Computed values

Compound & Space group & System & Method & Remark & Conduction-band effective mass [mₑ] \\
\hline
Cs2TaNbO6 & Fm-3m & - & LAK & - & 0.47 \\
HfZrSi2O8 & I-4m2 & -2.4% uniaxial strain along [100], other dimensions held & PBEsol & doubtful & 1.75 \\